Calculated properties

monoclinic YSb$_{3}$Se$_{6}$ (P2$_{1}$/c) | TASK | calculated TASK lowest direct band gap minus fundamental band gap: 0.07 eV
Ag2AsS3 (Cm) | TASK | calculated TASK lowest direct band gap minus fundamental band gap: 0.00 eV
LiAlH4 (Cmmm) | TASK | calculated TASK lowest direct band gap minus fundamental band gap: 1.45 eV
tetragonal GaAl$_{4}$Sb$_{4}$As (I$\bar{4}$) | TASK | calculated TASK lowest direct band gap minus fundamental band gap: 0.47 eV
trigonal GeSe (P3m1) | TASK | calculated TASK lowest direct band gap minus fundamental band gap: 0.96 eV
orthorhombic ZnSnO$_{2}$ (Pnnm) | TASK | calculated TASK lowest direct band gap minus fundamental band gap: 0.30 eV
K6NaMg7H8F13 (Pmm2) | TASK | calculated TASK lowest direct band gap minus fundamental band gap: 0.65 eV
monoclinic InSn$_{2}$SbO$_{8}$ (C2/m) | TASK | calculated TASK lowest direct band gap minus fundamental band gap: 0.00 eV